HfZrTa2N2 [Imma] by r2SCAN => Hf–neighbour distance averaged over the 5 closest atoms 2.317 angstrom